DFT results

Within DFT-LDA, Rh2Sn3Pb (space group Fmm2) is found to have a density of electronic states g(E) within roughly 0.4 eV on either side of the Fermi level of 0.454 states/eV per atom.

Within DFT-LDA, a neutral bismuth-on-indium antisite defect (Bi_In) (site 1 of 3) in BiIn3Sb2Te9 (space group P1) (pure-element reservoirs, 30-atom supercell) (remark: doubtful: it includes the strain energy of another functional's geometry) is found to have a defect formation enthalpy ΔHf of 0.08 eV.

An indium-on-germanium substitution (In_Ge) (next to 1 C) in SnGe4C (space group Cm) (6.25% In doping) was studied in LAK, where its density of electronic states g(E) within roughly 0.4 eV on either side of the Fermi level equals 0.107 states/eV per atom.

Within DFT-LDA, a (100)-oriented film of AgAl (≈9-Å-thick layer, film plane {110} in the underlying cubic frame) is found to have a work function φ of 4.14 eV.

Within HSE, Tl2HgBr4(001) (space group C2/m) (thickness t = 7.7 Å) is found to have an electron affinity (EA) of 2.89 eV.

Within SevenNet-0 (machine-learned potential), BaPtAl2 (space group R3m) is found to have a lowest zone-center optical phonon frequency (negative if imaginary) of 56.35 cm-1.

Within vdW-DF3-opt2, a 2D form of MoVS4 is found to have a density of electronic states g(E) within roughly 0.4 eV on either side of the Fermi level of 0.548 states/eV per atom.

A neutral missing tellurium atom (V_Te) (site 2 of 3) in a sheet of Sb6STe8 (30-atom host supercell) was studied in DFT-LDA (remark: doubtful), where its valence band maximum below the vacuum level equals 5.18 eV.

Within GGA-PBEsol, a lithium-on-zinc substitution (Li_Zn) in CaZn (space group R-3m) (sublattice concentration 1/14) is found to have a substitution energy of 0.76 eV.

Within r²SCAN, Y2Cu2O5 (space group C2/m) is found to have a lattice parameter a of 12.37 Å, a lattice constant b of 3.903 Å, a length of lattice vector c of 4.865 Å, a volumetric mass density of 5.858 g/cm^3, an average distance from each atom to its closest neighbor of 1.979 Å and a cell angle beta (conventional cell) of 111.7 deg.

La substituting for Ba (14-fold site) in Ba5Au2Bi (space group Fmmm) (1 in 20) was studied in r²SCAN (remark: doubtful: the moment doesn't fit the electron count, so bands are partly filled on this k-mesh), where its theoretical energy gap between occupied and unoccupied states equals 0.000 eV.

A fluorine-on-nitrogen substitution (F_N) (3-fold site) in h-ditungsten trinitride (sublattice concentration 1/24) was studied in rVV10, where its density of electronic states g(E) within roughly 0.4 eV on either side of the Fermi level equals 0.353 states/eV per atom.

Within r²SCAN, a lead-on-nickel substitution (Pb_Ni) in NiSi2 (nickel disilicide) (space group Fm-3m) (sublattice concentration 1/16) is found to have a density of electronic states g(E) within roughly 0.4 eV on either side of the Fermi level of 0.331 states/eV per atom.

Within r2SCAN+rVV10, AuBiAs(001) (space group P2_13) (thickness t = 9.8 Å) is found to have a work function φ of 4.34 eV.

Ba3SrAs (space group R-3m) was studied in GGA-PBEsol, where its density of electronic states g(E) within roughly 0.4 eV on either side of the Fermi level equals 1.234 states/eV per atom.

A selenium-on-chlorine substitution (Se_Cl) (site 2 of 2) in RbCl (rubidium chloride) (space group R3m) (sublattice concentration 1/14) was studied in r²SCAN (remark: doubtful: two programs disagree under PBEsol), where its highest spin magnetic moment among all atomic sites equals 0.819 μ_B.